At the DFT-PBEsol level, MoW2Si4Ge2 (C2) shows an energy of mixing from W2MoSi6 and W2MoGe6 in the C222 structure of 27.82 meV/atom.
At the DFT (LDA) level, W2MoSi5Ge (C2) shows an energy of mixing from W2MoSi6 and W2MoGe6 in the C222 structure of 12.60 meV/atom.